We ran r2SCAN on an In atom (with a share of the trapped electrons; neighbours O at 2.14, 2.26, 2.27 and 2.34 Å; nearest metal In at 3.00 Å; 4.72 Å from the defect) at interstitial H (charge -1; as a hydroxyl; nearest metals In at 2.4 Å, Zn at 2.4 Å, In at 2.5 Å, Ga at 2.6 Å and In at 3.1 Å) in amorphous In-Ga-Zn oxide (In:Ga:Zn = 3:2:1) (remark: a learned potential made the glass; metals trap two of the electrons, and in HSE06 such forms are almost never as stable as charge +1) and found that its Δns in the atomic sphere relative to the same atom without the defect is 0.15. When an In atom (with a share of the trapped electrons; neighbours O at 2.12, 2.22 and 2.26 Å; nearest metal Zn at 3.05 Å; 1.47 Å from the defect) at an O vacancy with one H 2.8 Å away (charge -1; as H on metal; the missing O was bonded to 2 In, 1 Ga and 1 Zn; the metals nearest to the vacant site are In at 1.5 Å, In at 2.1 Å, Zn at 2.2 Å, Ga at 2.2 Å and Ga at 3.4 Å) in a-In–Ga–Zn–O with cation ratio In:Ga:Zn = 3:1:2 is calculated with r2SCAN (remark: a learned potential made the glass; metals trap two of the electrons, and in HSE06 such forms are almost never as stable as charge +1), the Δns in the atomic sphere relative to the same atom without the defect is 0.18. We ran r2SCAN on an In atom (with a share of the trapped electrons; neighbours O at 2.08, 2.13, 2.27 and 2.44 Å; nearest metal In at 2.90 Å; 1.73 Å from the defect) at an O vacancy (charge 0; the missing O was bonded to 3 In; nearest metals In at 1.7 Å, In at 2.1 Å, In at 2.5 Å, In at 3.1 Å and In at 3.1 Å) in a-In–Ga–Zn–O with cation ratio In:Ga:Zn = 4:1:1 (remark: a learned potential made the glass; it may ionize in a larger cell) and found that its Δns in the atomic sphere relative to the same atom without the defect is 0.12. When a Ga atom (with a share of the trapped electrons; neighbours O at 1.87, 1.93 and 1.97 Å; nearest metal Ga at 2.58 Å; 2.96 Å from the defect) at interstitial H (charge -1; as a hydroxyl; nearest metals Zn at 2.6 Å, Ga at 2.6 Å, Zn at 2.7 Å, Zn at 2.8 Å and Ga at 2.9 Å) in amorphous Ga-Zn oxide (Ga:Zn = 1:1) is calculated with r2SCAN (remark: a learned potential made the glass; metals trap two of the electrons), the Δns in the atomic sphere relative to the same atom without the defect is 0.10. When an In atom (with a share of the trapped electrons; neighbours O at 2.07, 2.20, 2.30 and 2.44 Å; nearest metal In at 2.90 Å; 1.64 Å from the defect) at an O vacancy with one H 2.5 Å away (charge -1; as H on metal; the missing O was bonded to 3 In and 1 Zn; the metals nearest to the vacant site are In at 1.6 Å, In at 1.8 Å, Zn at 2.7 Å, In at 2.7 Å and In at 3.3 Å) in amorphous In-Ga-Zn oxide (In:Ga:Zn = 5:1:3) is calculated with r2SCAN (remark: a learned potential made the glass; metals trap two of the electrons, and in HSE06 such forms are almost never as stable as charge +1), the Δns in the atomic sphere relative to the same atom without the defect is 0.11.